Computed values

Q: What does r2SCAN+rVV10 give for Eu-doped monoclinic Hf₀.₅Zr₀.₅O₂ (P21/c) with Eu on 12.5% of cation sites and charge-compensating vacancies on 3.12% of O sites (unstressed, disorder represented by a single Hf₁₄Zr₁₄Eu₄O₆₂ quasirandom cell)?
A: The mean Bader charge of Eu is 2.21 e, the mean Bader charge of Hf is 2.71 e, the mean Bader charge of Zr is 2.67 e and the mean Bader charge of O is -1.36 e.